Computed values

We ran DFT-r2SCAN on Cs$_{2}$KSb (F$\bar{4}$3m) and found that its volume is 44.9 A^3/atom.
When Y$_{2}$MgCBr$_{4}$ (R$\bar{3}$m) is calculated with DFT-HSE06, the computed bandgap energy is 1.63 eV.